Simulation summary

HfZr2Co [Cmc2_1] / OFR2 (remark: doubtful: it includes the strain energy of another functional's geometry) / energy of mixing ΔE_mix (reference states: Zr3Co and Hf3Co, both in space group Cmcm): 0.564 meV/atom